First-principles data

Crystal  System  Functional  Remark  Result
the transition state of the gas-phase reaction Ru(cyclo[CHCHCHCHN])(EtCp) + SiH(NH2)3 → RuH(cyclo[CHCHCHCHN]) + Si(NH2)3(cyclo[C(CH2CH3)CHCHCHCH])  singlet path; second reactant: a molecular model of a hydride on nitride; surface modeled: silicon nitride  ωB97X-D3(BJ)  another of the model's groups binds in the highest saddle, which may lie too low  d(Si–C) of the forming bond 2.33 Å; Mayer bond order of the forming Si-C bond 0.52
gas-phase ligand exchange SiH(N(CH3)2)3 + Al(CH3)3 → Si(CH3)(N(CH3)2)3 + AlH(CH3)2  -  ωB97X-D3(BJ)  -  Si-C bond length in the first product (bond formed by the reaction) 1.87 Å; MBO(Si–C) for the new bond in the first product 1.18; Si Hirshfeld charge (first product) 0.45 e; length of the new aluminum–hydrogen bond in the second reaction product 1.59 Å; second-product Mayer bond order for the newly created Al–H bond 0.94; q(Al) (Hirshfeld, second product) 0.55 e
transition structure for formation of GaH(CH3)2 and SiHCl2CH3 via gas-phase ligand exchange of Ga(CH3)3 with SiH2Cl2  singlet PES  ωB97X-D3(BJ)  -  d(Si–C) of the forming bond 2.22 Å; Mayer bond order of the forming Si-C bond 0.60
transition state of the gas-phase insertion Si(CH3)3(N(CH3)2) + SiF2 → CH3N(CH3)Si(CH3)2SiF2CH3  singlet PES  ωB97X-D3(BJ)  -  breaking Si–C bond length 2.28 Å; Mayer bond order of the breaking Si–C bond 0.46; Si–Si distance of the bond being formed 2.41 Å; Mayer BO (Si-Si, forming) 0.80; d(Si–C) of the forming bond 2.10 Å; Mayer bond order of the forming Si-C bond 0.68
transition structure for formation of GaH(C2H5)2 and CH3CH2SiH2SiH3 via gas-phase ligand exchange of Ga(C2H5)3 with Si2H6  singlet PES  ωB97X-D3(BJ)  -  d(Si–C) of the forming bond 2.27 Å; Mayer bond order of the forming Si-C bond 0.54
the transition state of the gas-phase reaction Hf(MeCp)2(CH3)2 + Si(NH2)4 → Hf(MeCp)2(CH3)(NH2) + Si(CH3)(NH2)3  singlet path; second reactant: a molecular model of an amino group; surface modeled: silicon nitride  ωB97X-D3(BJ)  another of the model's groups binds in the highest saddle, which may lie too low  d(Si–C) of the forming bond 2.47 Å; Mayer bond order of the forming Si-C bond 0.30
second transition state in the aqueous cleavage of the Si-C bond of Si(OH)3-CH2SiH3 (a cluster model of SiC or SiCO) by HF  4 further explicit waters, etchant at 1 mol/L, dissociative path; at this point: Si-F forms and 2 H transfers  B3LYP-D4/C-PCM  -  Si–C distance to the leaving group 3.815 Å; magnitude of the unstable-mode frequency 90 cm⁻¹; incipient Si–F bond length 2.784 Å; entering group–reaction centre–leaving group angle 137 deg
transition structure for formation of Ga(CH3)2I and SiH2ICH3 via gas-phase ligand exchange of Ga(CH3)3 with SiH2I2  singlet PES  ωB97X-D3(BJ)  -  d(Si–C) of the forming bond 2.03 Å; Mayer bond order of the forming Si-C bond 0.86
gaseous Si(iPr)Cl2⁻  singlet, anion of: dichloro(isopropyl)silicon  ωB97X-D3(BJ)  -  distance between the central Si atom and a coordinating C atom 1.941 Å; distance between the central Si atom and a coordinating Cl atom 2.215 Å; angle between the Si–C and Si–Cl bonds 96 deg; bond angle ∠(Cl–Si–Cl) 98 deg
gaseous SiMe2(SMe)⁺  singlet, cation of: (methanethiolato)dimethylsilicon  ωB97X-D3(BJ)  -  distance between the central Si atom and a coordinating C atom 1.824 Å; r(Si-S) 2.025 Å; bond angle ∠(C–Si–C) 122 deg; C-Si-S bond angle (min.) 117 deg; largest C–Si–S bond angle 121 deg
third intermediate in the aqueous cleavage of the Si-C bond of Si(OH)F2-CH3 (a cluster model of a low-k organosilicate) by HF2⁻  3 further explicit waters, etchant at 1 mol/L, associative path; at this point: adduct  B3LYP-D4/C-PCM  -  Si–C distance to the leaving group 1.892 Å
gaseous SiMe(OEt)2⁻  singlet, anion of: diethoxo(methyl)silicon  ωB97X-D3(BJ)  -  distance between the central Si atom and a coordinating C atom 1.941 Å; distance between the central Si atom and a coordinating O atom 1.755 Å; C-Si-O bond angle (min.) 94 deg; largest C–Si–O bond angle 100 deg; bond angle ∠(O–Si–O) 101 deg
the intermediate in the aqueous cleavage of the Si-C bond of Si(OH)3-CH(SiH3)2 (a cluster model of SiC or SiCO) by HF  3 further explicit waters, etchant at 1 mol/L, associative path; at this point: adduct  B3LYP-D4/C-PCM  -  Si–C distance to the leaving group 1.892 Å; interatomic distance between Si and F in the new bond 1.778 Å; ∠(new ligand–central atom–leaving group) 91 deg
the gas-phase ligand exchange SiCl4 + Al(CH3)3 → SiCl3CH3 + Al(CH3)2Cl  -  ωB97X-D3(BJ)  -  Si-C bond length in the first product (bond formed by the reaction) 1.84 Å; MBO(Si–C) for the new bond in the first product 1.18; Si Hirshfeld charge (first product) 0.36 e; length of the new aluminum–chlorine bond in the second reaction product 2.11 Å; second-product Mayer bond order for the newly created Al–Cl bond 1.14; q(Al) (Hirshfeld, second product) 0.58 e
the second transition state in the aqueous cleavage of the Si-C bond of Si(OH)3-C2H5 (a cluster model of a low-k film, as made or after a plasma) by F⁻  3 further explicit waters, etchant at 1 mol/L, associative path; at this point: Si-C breaks and H transfer  B3LYP-D4/C-PCM  -  Si–C distance to the leaving group 2.467 Å; magnitude of the unstable-mode frequency 1293 cm⁻¹
gaseous SiMeBr2⁻  singlet, anion of: dibromo(methyl)silicon  ωB97X-D3(BJ)  -  r(Si-C) 1.921 Å; distance between the central Si atom and a coordinating Br atom 2.391 Å; bond angle ∠(Br–Si–Br) 99 deg; angle between the Si–Br and Si–C bonds 95 deg